Computed values

## La2LuNi9 (R-3m)
SevenNet-0 (machine-learned potential) results
elastic stiffness constant C44: 32.85 GPa
νH: 0.362
polycrystalline longitudinal elastic wave velocity vl: 4.292 km s⁻¹
transverse elastic wave velocity in the polycrystal: 1.996 km s⁻¹
ΘD (elastic): 272.7 K

## Cs2Cd2PBi (P4mm)
HSE12 results
calculated direct band gap: 0.713 eV

## LiAuSe (Cmcm)
PET-MAD-S 1.6 (machine-learned potential) results
formation energy from the elements: -0.7 eV per atom

## PtSnTe6Ti (Cm)
TPSS results
remark: doubtful: it includes the strain energy of another functional's geometry
formation energy from the elements: -0.3 eV per atom

## C18H8N4S2 (C2/m)
HSE06+D3(BJ) results
calculated direct band gap: 1.704 eV

## V5W3 (P4/mmm)
PET-OMAD-S (machine-learned potential) results
remark: without LO-TO splitting
highest Γ-point phonon frequency: 307 cm^-1

## Ge2H4O2SSe (Pc), at 3 GPa
HSE06+BSE results
n_BSE(589 nm): 2.392

## CdSb2Sr2 (Cmc21)
WC results
formation energy from the elements: -0.9 eV per atom

## Mn7Sn (I4/mmm)
MACE-MPA-0 (machine-learned potential) results
remark: not the ground state; without LO-TO splitting
highest Γ-point phonon frequency: 203 cm^-1

## ordered Sr2AlGeAs0.5P0.5 (Pm)
MACE-MPA-0 (machine-learned potential) results
formation energy from the elements: -0.7 eV per atom

## Ag2CuAl4 (R3m)
EAM (force field) results
remark: doubtful: it relaxed to a cell whose proportions differ from the given one's by over 8%
Hill-averaged shear modulus GH: 32.88 GPa
polycrystalline Young's modulus (Hill): 89.44 GPa
elastic stiffness constant C11: 169.8 GPa
elastic stiffness constant C12: 90.00 GPa
elastic stiffness constant C13: 76.06 GPa
elastic stiffness constant C33: 141.4 GPa

## CO2 (P6222)
mBJ results
remark: doubtful
reciprocal of the direction-averaged inverse hole effective mass: 2.250 mₑ